First-principles data

ωB97X-D3(BJ) run on gas-phase TS for protolytic formation of WO(CH3S)Cl3 from WOCl4 and CH3SH with release of HCl, singlet path finished: H-Cl distance (forming bond) = 1.53 Å, H-Cl Mayer bond order (forming bond) = 0.49
ωB97X-D3(BJ) run on encounter complex in the gas-phase protolytic reaction of WO(OH)Cl3 with H2O yielding WO(OH)2Cl2 and HCl, singlet finished: H-Cl distance (bond that the reaction forms) = 2.76 Å, H-Cl Mayer bond order (bond that the reaction forms) = 0.00
ωB97X-D3(BJ) run on pre-reaction adduct of CoCl2 and HN(CH3)2 on the gas-phase protolysis path yielding Co(N(CH3)2)Cl + HCl, quartet finished: H-Cl distance (bond that the reaction forms) = 3.04 Å, H-Cl Mayer bond order (bond that the reaction forms) = 0.00
ωB97X-D3(BJ) run on the reactant complex of the gas-phase protolysis NbCl5 + PH3 → Nb(PH2)Cl4 + HCl, singlet finished: H-Cl distance (bond that the reaction forms) = 3.19 Å, H-Cl Mayer bond order (bond that the reaction forms) = 0.00
ωB97X-D3(BJ) run on the gas-phase reaction HfCpCl3 + Si(NH2)(OSiH3)3 → Hf(NHSi(OSiH3)3)CpCl2 + HCl, second reactant: a molecular model of an amino group on oxide; surface modeled: silicon oxynitride finished: H-Cl distance (new bond in the second product) = 1.28 Å, H-Cl Mayer bond order (new bond in the second product) = 0.99